{"compound": "monoclinic HfO2", "space_group": "P2_1/c", "system": "Se_O, charge -1, spin 1/2, on the O site with 3 Hf at a mean 2.08 Å, about C1 symmetry, nucleus: Hf with 7 O at 2.05 to 2.24 Å, 3.48 Å from the atom with the most spin", "method": "r²SCAN on HSE06 geometries", "remark": "hardly checked against measurements for such a metal; the orbital term is left out, and may be large; the isotropic part lacks core polarization", "Hf-177 isotropic HFCC [MHz]": 5.24, "¹⁷⁷Hf anisotropic hyperfine parameter b (A∥ = a + 2b) [MHz]": -0.33}